Calculated properties

Ca on Ga's site next to Cl on O's site in beta-Ga2O3 (C2/m) (charge +1, spin 1/2, on the O site with 3 Ga at a mean 1.91 Å and the Ga site with 6 O at a mean 2.00 Å, about C1 symmetry, nucleus: Cl with 2 Ga at 2.24 to 2.41 Å and 1 Ca at 2.55 Å, part of the defect, 3.39 Å from the atom with the most spin) was studied in PBEsol on HSE06 geometries (remark: the isotropic part lacks core polarization; in a test radical the isotropic part was over 25% off the all-electron value), where its a_iso(³⁵Cl) equals 0.08 MHz and its anisotropic ³⁵Cl hyperfine parameter b (A∥ = a + 2b) equals -0.34 MHz.

A C-on-Si antisite adjacent to Cl incorporated on the C sublattice in 4H-SiC (4H polytype, charge +2, spin 1/2, on the hexagonal site of Si and the quasi-cubic site of C, about Cs symmetry, nucleus: Cl with 3 Si at 2.22 to 2.27 Å and 1 C at 2.53 Å, part of the defect, 2.53 Å from the atom with the most spin) was studied in PBEsol on HSE06 geometries (remark: the isotropic part lacks core polarization; in a test radical the isotropic part was over 25% off the all-electron value), where its a_iso(³⁵Cl) equals 66.9 MHz and its anisotropic ³⁵Cl hyperfine parameter b (A∥ = a + 2b) equals 0.92 MHz.